DFT results

MgS2 (Pnnm, no. 58) | r2SCAN meta-GGA | calculated density: 2.52 g cm⁻³ | signed distance to the hull of all other phases (positive above): 43 meV/atom | energy of cohesion: 3.61 eV atom⁻¹
NaLi2Bi (Fm-3m, no. 225) | HSE06 hybrid DFT | theoretical smallest direct band-gap energy Eg,dir: 1.06 eV
C2N2Cl4 (P-1, no. 2) | r2SCAN+D4 | calculated density: 2.01 g cm⁻³ | signed distance to the hull of all other phases (positive above): 221 meV/atom
Cs2Sn2S5 (C2, no. 5) | r2SCAN+rVV10 | calculated density: 3.98 g cm⁻³ | signed distance to the hull of all other phases (positive above): 25 meV/atom | energy of cohesion: 3.57 eV atom⁻¹
ThMnNi4 (P6_3mc, no. 186) | r2SCAN meta-GGA | V/N: 14.3 Å³/atom
ThSbTe (P4/nmm) | r2SCAN+rVV10 | calculated density: 8.94 g cm⁻³ | signed distance to the hull of all other phases (positive above): -50 meV/atom | energy of cohesion: 5.11 eV atom⁻¹ | density of states at the Fermi level: 0.41 per eV per atom
YbBeSn (P6_3mc, no. 186) | r2SCAN meta-GGA | bulk modulus B0: 61 GPa
Na3CrO4 (I-42m, no. 121) | r2SCAN+U (remark: the magnetic order is undecided) | highest magnetic moment on any atom: 0.79 μB | spontaneous magnetization: 0.10 T | ferromagnetic stabilization energy relative to the lowest competing magnetic order: 0.0 meV per magnetic atom